According to ωB97X-D3(BJ), the gas-phase silylation Ir(acac)3 + SiH4 → Ir(SiH3)(acac)2 + Hacac (Hacac: acetylacetone (enol), acac: acetylacetonate) has an Ir–O interatomic distance for the bond that reacts in the first reactant of 2.01 angstrom, a Mayer bond index for the Ir-O bond that reacts in the first reactant of 1.12, a Hirshfeld atomic charge on iridium in reactant 1 of 0.36 e, a second reactant's reacting H–Si bond length of 1.48 angstrom and a MBO(H–Si) for the reacting bond in the second reactant of 0.96.